{"compound": "cubic antiperovskite Sr₃BiN", "method": "r2SCAN+rVV10", "static dielectric constant": 27.9}
{"compound": "orthorhombic CsAgCl₂", "method": "a fit to the RPA's screening (on r2SCAN's bands)", "reciprocal screening length [Å⁻¹]": 1.28}
{"compound": "La2Os2I", "space_group": "P63/mmc", "method": "r2SCAN+rVV10", "magnetic moment [Bohr magnetons per atom]": 0.03}
{"compound": "K3NaV2O7", "space_group": "C2/m", "method": "r²SCAN", "optical dielectric constant": 2.86}
{"compound": "Bi₂IBr", "space_group": "#12", "method": "r2SCAN+D4, averaged at 300 K", "direction-averaged hole mass [m₀]": 0.71}
{"compound": "Zr₂SiSb₃", "space_group": "#11", "method": "PBEsol", "ρ [g cm⁻³]": 7.34, "DOS at E_F [per eV per atom]": 0.28}
{"compound": "K₃AuS₃", "space_group": "#71", "method": "r2SCAN+rVV10", "magnetic moment [Bohr magnetons per atom]": 0.00}
{"compound": "TiGeF₆", "space_group": "#148", "method": "r2SCAN+rVV10", "ρ [g cm⁻³]": 3.58, "energy relative to competing phases [meV/atom]": 43, "crystal binding energy relative to isolated atoms [eV per atom]": 4.86}
{"compound": "post-aragonite SrCO₃", "experiment": "SrCO3 (orthorhombic, Pnma): density = 3.785 g/cm³", "method": "r²SCAN", "ρ [g cm⁻³]": 4.22, "energy relative to competing phases [meV/atom]": 91, "crystal binding energy relative to isolated atoms [eV per atom]": 5.96}
{"compound": "KSnP", "space_group": "P3m1", "method": "r²SCAN", "ρ [g cm⁻³]": 3.50, "energy relative to competing phases [meV/atom]": 12, "crystal binding energy relative to isolated atoms [eV per atom]": 2.94}
{"compound": "SrAg₅", "space_group": "#191", "method": "r²SCAN", "formation energy from the elements [eV per atom]": -0.18}
{"compound": "Bi2O3", "space_group": "P-421c", "method": "r²SCAN", "optical dielectric constant": 5.97}
{"compound": "Ga₇Sb₅Se₂I₂", "space_group": "#44", "method": "r2SCAN+rVV10", "formation energy from the elements [eV per atom]": -0.34}
{"compound": "Ti₂BeAlB", "space_group": "#38", "method": "r²SCAN", "energy relative to competing phases [meV/atom]": 17}
{"compound": "NaTaKr₂F₆", "space_group": "#225", "method": "r²SCAN", "r2SCAN high-frequency relative permittivity": 2.15}
{"compound": "Tl₂TiO₃", "space_group": "#11", "method": "r2SCAN+rVV10", "crystal binding energy relative to isolated atoms [eV per atom]": 5.09}